Calculated properties

WReS3Se (P3m1) by DFT-LDA => N(E) within ~0.2 eV of E_F 0.585 states/eV per atom, largest local spin magnetic moment μ_spin 0.000 μB
NbS2, atomically thin sheet by r2SCAN meta-GGA => electron work function 6.23 eV
GaAl2BAs4 (Cm), +2.4% uniaxial deformation along [100], cell otherwise fixed by GLLB-SC => calculated bandgap energy 0.60 eV
HfMoCN (P3m1) by r2SCAN meta-GGA => N(E) within ~0.2 eV of E_F 0.349 states/eV per atom, mean Fermi velocity ⟨v_F⟩ 3.651 10⁵ m/s
KNaGeF6 (F-43m), (001) biaxial strain, ε = -1% by PET-MAD-S 1.6+D3(BJ) (machine-learned potential) (remark: without LO-TO splitting) => highest Γ-point phonon frequency 635 cm⁻¹
GaAl5P6 (Cm) by PBE+D3(BJ) (remark: doubtful: it includes the strain energy of another functional's geometry) => formation energy from the elements -0.57 eV per atom
ordered Si0.25Ge0.75 (P3m1), (0001) biaxial strain, ε = +1.5% by GW (G0W0 from PBE) => calculated bandgap energy 0.51 eV
cubic perovskite PbHfO3 by r2SCAN meta-GGA (remark: doubtful) => hole conductivity effective mass (directional harmonic mean) 0.500 m0
Sn2CGe (Cm) by r2SCAN meta-GGA => volume 21.7 Å^3/atom
LaLuAl2O6 (R32) by MACE-MPA-0+D3(BJ) (machine-learned potential) => formation energy from the elements -3.56 eV per atom
alpha-AuO2F6, -3% axial strain in the [100] direction by r2SCAN+D3(BJ) => ΔE vs. the undeformed cell 1.728 meV atom⁻¹, stress along the uniaxial loading direction (positive for tension) -1.003 GPa
Ba3N (P63/mcm), +1% axial strain in the [0001] direction by PBE+D3 => N(E) within ~0.2 eV of E_F 0.718 states/eV per atom, ΔE vs. the undeformed cell 0.779 meV atom⁻¹, stress along the uniaxial loading direction (positive for tension) 0.510 GPa